Simulation summary

Mg4CuAg3Sb4(001) surface (I-4c2, #120) by r2SCAN+rVV10 => ionization potential (IP) 4.34 eV
Al2PON3 (P21/m), (001) surface by r²SCAN => ionization potential (IP) 8.02 eV
Cs6TlGaSb4 (P-1), (101) surface by r²SCAN => ionization potential (IP) 2.54 eV
metaboric acid(010) surface (Cc, #9) by r²SCAN => ionization potential (IP) 7.84 eV
Ca2LaBiTe2(01-14) surface (P-3m1, #164) by r2SCAN+rVV10 => ionization potential (IP) 3.77 eV
double perovskite tricalcium tungstate(010) surface by r²SCAN => ionization potential (IP) 6.03 eV
InMoO3(11-20) surface (R3c, #161) by r2SCAN+U => ionization potential (IP) 4.94 eV
chalcopyrite lithium gallium telluride(110) surface (I-42d, #122) by r2SCAN+rVV10 => ionization potential (IP) 5.81 eV